| formula | space group | functional | remark | result |
|---|---|---|---|---|
| PdV2S6 | C2/m | r2SCAN+rVV10 | - | E_exf per unit area 25.1 meV/Å^2; exfoliation energy 77 meV atom⁻¹; Fermi-level DOS of the isolated layer 0.17 per eV per atom; monolayer band overlap 0.46 eV; Φ_monolayer 5.81 eV |
| Mn5(TeO3)4Cl2 | P21/c | r2SCAN+U+rVV10 | - | E_exf per unit area 35.9 meV/Å^2; exfoliation energy 68 meV atom⁻¹; rigid-layer exfoliation energy 46.0 meV/Å^2 |
| Bi2Te3 | Pnma | r2SCAN+rVV10 | - | E_exf per unit area 16.5 meV/Å^2; exfoliation energy 88 meV atom⁻¹; rigid-layer exfoliation energy 28.8 meV/Å^2 |
| CaSnI4 | C2/m | r2SCAN+rVV10 | - | E_exf per unit area 11.0 meV/Å^2; exfoliation energy 64 meV atom⁻¹; monolayer ionization potential 6.08 eV |
| V2O5 | Pnma | r2SCAN+rVV10 | - | E_exf per unit area 25.0 meV/Å^2; exfoliation energy 63 meV atom⁻¹; monolayer ionization potential 9.11 eV; 1L electron affinity 6.61 eV |
| TlTaOBr4 | C2 | r2SCAN+rVV10 | - | E_exf per unit area 15.2 meV/Å^2; exfoliation energy 65 meV atom⁻¹; monolayer ionization potential 6.88 eV |
| Nb2PdSe4S2 | C2/m | r2SCAN+rVV10 | - | E_exf per unit area 22.1 meV/Å^2; exfoliation energy 77 meV atom⁻¹; Fermi-level DOS of the isolated layer 0.19 per eV per atom; monolayer band overlap 0.54 eV; Φ_monolayer 5.34 eV |
| BaGe2Br6 | C2/m | r2SCAN+rVV10 | - | E_exf per unit area 14.8 meV/Å^2; exfoliation energy 58 meV atom⁻¹; monolayer ionization potential 6.18 eV; 1L electron affinity 3.63 eV |
| ZrTeSe | P3m1 | r2SCAN+rVV10 | - | E_exf per unit area 19.5 meV/Å^2; exfoliation energy 85 meV atom⁻¹; vacuum level shift ΔE_vac across the layer 0.04 eV |
| C4H4ILiO5 | P21/c | r2SCAN+rVV10 | - | E_exf per unit area 13.9 meV/Å^2; exfoliation energy 24 meV atom⁻¹; monolayer ionization potential 6.72 eV |
| CaMo2O5(SeO3)2 | P-1 | r2SCAN+rVV10 | - | E_exf per unit area 22.2 meV/Å^2; exfoliation energy 47 meV atom⁻¹; monolayer ionization potential 7.81 eV; 1L electron affinity 4.62 eV |
| SnP2Se3S3 | R3 | r2SCAN+rVV10 | - | E_exf per unit area 16.1 meV/Å^2; exfoliation energy 60 meV atom⁻¹; vacuum level shift ΔE_vac across the layer 0.28 eV |
| HgAu2S2 | C2/m | r2SCAN+rVV10 | - | E_exf per unit area 28.2 meV/Å^2; exfoliation energy 240 meV atom⁻¹; monolayer ionization potential 5.97 eV |
| TiTaSe | P4/nmm | r2SCAN+rVV10 | - | E_exf per unit area 30.9 meV/Å^2; exfoliation energy 58 meV atom⁻¹; Fermi-level DOS of the isolated layer 0.52 per eV per atom; Φ_monolayer 4.34 eV; vertical distance between the top and bottom atoms of a layer 7.04 angstrom |
| HTeO3 | Pna21 | r2SCAN+rVV10 | - | E_exf per unit area 40.6 meV/Å^2; exfoliation energy 77 meV atom⁻¹; monolayer ionization potential 7.86 eV |
| TmAgP2Se6 | P-31c | r2SCAN+rVV10 | 4f levels left out | E_exf per unit area 16.6 meV/Å^2; exfoliation energy 62 meV atom⁻¹; monolayer ionization potential 6.00 eV; 1L electron affinity 3.93 eV |
| FePdBr6 | C2/m | r2SCAN+U+rVV10 | - | E_exf per unit area 18.4 meV/Å^2; exfoliation energy 88 meV atom⁻¹; monolayer ionization potential 6.31 eV; 1L electron affinity 5.98 eV |
| SrC (strontium monocarbide) | C2/m | r2SCAN+rVV10 | - | E_exf per unit area 59.4 meV/Å^2; exfoliation energy 227 meV atom⁻¹; exfoliation energy for a more favorable stacking order 60.5 meV/Å^2; Fermi-level DOS of the isolated layer 0.48 per eV per atom; Φ_monolayer 3.41 eV |
| Ni2PTe2 | P63/mmc | r2SCAN+rVV10 | - | E_exf per unit area 23.5 meV/Å^2; exfoliation energy 52 meV atom⁻¹; exfoliation energy for a more favorable stacking order 28.0 meV/Å^2; Fermi-level DOS of the isolated layer 0.44 per eV per atom; Φ_monolayer 4.45 eV |
| ScP2Se6 | R3 | r2SCAN+rVV10 | - | E_exf per unit area 16.6 meV/Å^2; exfoliation energy 64 meV atom⁻¹; exfoliation energy for a more favorable stacking order 18.0 meV/Å^2; Fermi-level DOS of the isolated layer 0.76 per eV per atom |
| BiNiTe | P3m1 | r2SCAN+rVV10 | - | E_exf per unit area 41.0 meV/Å^2; exfoliation energy 181 meV atom⁻¹; Fermi-level DOS of the isolated layer 0.33 per eV per atom; vacuum level shift ΔE_vac across the layer 0.75 eV; vertical distance between the top and bottom atoms of a layer 2.51 angstrom |
| GeAsS | Pnna | r2SCAN+rVV10 | - | E_exf per unit area 17.1 meV/Å^2; exfoliation energy 71 meV atom⁻¹; monolayer ionization potential 6.27 eV; 1L electron affinity 3.65 eV |
| Ba2Se | P-3m1 | r2SCAN+rVV10 | - | E_exf per unit area 49.0 meV/Å^2; exfoliation energy 302 meV atom⁻¹; Fermi-level DOS of the isolated layer 0.83 per eV per atom; Φ_monolayer 3.14 eV; vertical distance between the top and bottom atoms of a layer 3.89 angstrom |
| Ta2NbSe6 | C2/m | r2SCAN+rVV10 | - | E_exf per unit area 22.7 meV/Å^2; exfoliation energy 80 meV atom⁻¹; exfoliation energy for a more favorable stacking order 25.0 meV/Å^2; Fermi-level DOS of the isolated layer 0.44 per eV per atom; Φ_monolayer 5.16 eV |